According to r²SCAN+SOC, Ta2CrRu (space group P4/mmm) has a calculated band gap of 0.00 eV. At the HISS level, Sc6Bi2SbS3 (space group C2/m) (uniaxially strained by -0.8% along [010]) shows a calculated band gap of 0.00 eV. At the OFR2 level, Si3C (space group P6_3mc) (in the Ge3C lattice) shows a calculated band gap of 0.00 eV. At the evGW0@PBEsol level, Be2CuInS4 (space group I-42m) shows a calculated band gap of 2.77 eV. According to HSE06+D3, HfPtS4 (space group P-3m1) (+2% biaxial strain in (0001), no Poisson relaxation) has a calculated band gap of 1.60 eV. According to r2SCAN meta-GGA, ordered RbAuSe0.5S0.5 (space group Amm2) has a calculated band gap of 2.24 eV. According to PBEsol+D3, Ag3SeF (space group R3) (remark: doubtful: it relaxed to a cell whose proportions differ from the given one's by over 8%) has a calculated band gap of 0.06 eV. According to HSE06 hybrid DFT, YAgSeS (space group P3m1) (biaxially strained by -1% in the (0001) plane) has a calculated band gap of 2.56 eV. According to HSE06 hybrid DFT, Sc6Ga2N (space group Fm-3m) (biaxially strained by +1% in the (001) plane) has a calculated band gap of 0.00 eV. According to r2SCAN meta-GGA, AlNiP (space group P4/nmm) has a calculated band gap of 0.00 eV. According to r²SCAN+D4, stibnite Sb2S3 (space group Pnma) (biaxially strained by +3% in the (001) plane) has a calculated band gap of 1.35 eV. Experimentally, unstrained Sb2S3 (Pnma) has a band gap of 1.7 eV (0 K). At the HLE17 level, InNbS4 (space group P2/c) shows a calculated band gap of 0.39 eV. According to r2SCAN meta-GGA, Fr2PIBr4 (space group I4mm) has a calculated band gap of 2.49 eV. According to HISS, NbWC (space group P4/nmm) has a calculated band gap of 0.00 eV. According to HISS, Rb2TeO3 (space group P321) (biaxially strained by +0.75% in the (0001) plane) has a calculated band gap of 5.32 eV. At the GW (G0W0 from PBE) level, LiBaSb (space group P-6m2) shows a calculated band gap of 1.12 eV. According to HISS, CsZn4BiAs2 (space group P4/mmm) (uniaxial [001] strain of +2%, laterally clamped) (remark: doubtful) has a calculated band gap of 0.39 eV. At the HISS level, LaZn3 (space group P6_3/mmc) (in the LaAl3 lattice) shows a calculated band gap of 0.00 eV. According to CAM-B3LYP, K2Li2ZrSe4 (space group C222) has a calculated band gap of 6.00 eV. According to DFT (PBEsol), Ba4GeS5 (space group I4) has a calculated band gap of 1.99 eV. According to HISS, Ti4ZnCoN2 (space group Amm2) has a calculated band gap of 0.00 eV. At the HSE06 hybrid DFT level, InAl5AsSb5 (space group P3m1) (biaxially strained by +1.5% in the (11-20) plane) shows a calculated band gap of 1.01 eV. According to PBE0, Hg3SeTe2 (space group I-4m2) has a calculated band gap of 0.45 eV. At the WC level, HfTi3Si2C6 (space group P3m1) shows a calculated band gap of 0.70 eV.